Calculated properties

According to r2SCAN+SOC, CaZnSi [P6₃/mmc] has a density of states within about 0.4 eV of the Fermi energy of 0.239 states/eV per atom. According to DFT (r2SCAN), a neutral B vacancy in Co5B2Si [Fmmm] (32-atom cell) has a density of states within about 0.4 eV of the Fermi energy of 0.592 states/eV per atom, a spin polarisation in the vicinity of the Fermi level of -34.61 %, a total spin moment ms of the cell of 21.66 μ_B and a largest local magnetic moment (spin contribution) of 1.267 μ_B. At the revTPSS level, C15 ScNi₂ (remark: doubtful: the average over energy may be far from the value at the Fermi level itself, and can even change the other way) shows a density of states within about 0.4 eV of the Fermi energy of 0.811 states/eV per atom. At the DFT (PBEsol) level, VRuCoGa [P4mm] shows a density of states within about 0.4 eV of the Fermi energy of 0.885 states/eV per atom, a spin polarisation in the vicinity of the Fermi level of 24.02 % and a largest local magnetic moment (spin contribution) of 0.631 μ_B. According to vdW-DF2, neutral antisite Ni on the Ti sublattice in Ti₂Ni₃Cu [P-3m1] (36-atom cell) (remark: doubtful: a reported test of magnetic order or of stability may not show what is said of it) has a density of states within about 0.4 eV of the Fermi energy of 0.828 states/eV per atom. According to DFT-LDA, neutral antisite Ge on the Ni sublattice (site 2 of 3) in Ru₃Pd₂Ni₃Ge₈ [Pm] (32-atom cell) has a density of states within about 0.4 eV of the Fermi energy of 0.396 states/eV per atom. According to DFT (PBEsol), Nb-site Zn (site 3 of 3) in BaNb₇O₉ [P4/mmm] (1 in 14) has a density of states within about 0.4 eV of the Fermi energy of 0.315 states/eV per atom. According to optPBE-vdW, Sc₂Rh₅B₂Ge [P4/mbm] has a density of states within about 0.4 eV of the Fermi energy of 0.275 states/eV per atom. At the DFT (r2SCAN) level, S-site Se (site 10 of 10) in Ta₂W₃S₁₀ [P1] (1 in 20) shows a density of states within about 0.4 eV of the Fermi energy of 0.303 states/eV per atom. According to DFT-LDA, P-site Se in LaRhP [P6₃/mmc] (1 in 8) has a density of states within about 0.4 eV of the Fermi energy of 0.725 states/eV per atom. At the SCAN+rVV10 level, GdAl₂Si₂ [P-3m1] shows a density of states within about 0.4 eV of the Fermi energy of 0.293 states/eV per atom, a spin polarisation in the vicinity of the Fermi level of 8.01 % and a largest local magnetic moment (spin contribution) of 6.965 μ_B. At the DFT (r2SCAN) level, a neutral Rh-site vacancy (site 1 of 3) in Sr₃Rh₈B₆ [Fmmm] (34-atom cell) shows a density of states within about 0.4 eV of the Fermi energy of 0.280 states/eV per atom.